DFT results

- aqueous cleavage of the Ge-H bond of GeH3-H by F⁻ with NH4⁺, 3 further explicit waters, etchant at 1 mol/L, its parts already together, direct path with no adduct: ωB97M-V/SMD//B3LYP-D4 (remark: this method missed its lab check; the change with temperature is unreliable; ωB97M-V's barriers for Ge and SiGe are far above those from measured etch rates) Gibbs energy barrier at 80 °C (largest rise from the reactants or any minimum reached first) 156.4 kJ/mol, log10 of the Eyring rate per bond in s⁻¹ (80 °C, 1 mol/L of preassociated etchant) -10.3
- wurtzite GaN (space group P63mc), B on Ga's site next to S on N's site, charge +1, Cs symmetry, local vibrational mode: the 5th highest of 8, in a phonon gap: r2SCAN (remark: its lab check passed, but had no case like this) harmonic wavenumber 451 cm-1, harmonic wavenumber (¹⁰B in place of ¹¹B at the defect's B) 455 cm-1